Calculated properties

[r2SCAN] hexagonal Co(112̄0) slab (space group P6/mmm, No. 191), d_slab = 9.7 Å: electronic density of states near the Fermi level (within about 0.2 eV) = 0.815 states/eV per atom, electron spin polarization in an energy window around E_F = -68.81 %, maximum local spin moment = 1.949 μ_B
[PBEsol] tetragonal AlAg (space group P4/mmm, No. 123): electronic density of states near the Fermi level (within about 0.2 eV) = 0.347 states/eV per atom
[r²SCAN+rVV10] LaFeSi3 (space group I4mm), (100) surface, 4.1 Å film: electronic density of states near the Fermi level (within about 0.2 eV) = 0.383 states/eV per atom, electron spin polarization in an energy window around E_F = -38.07 %, maximum local spin moment = 2.693 μ_B
[r2SCAN] tetragonal AlGa₄Co₅(110) slab (space group P4/mmm, No. 123), d_slab = 8.0 Å: electronic density of states near the Fermi level (within about 0.2 eV) = 0.625 states/eV per atom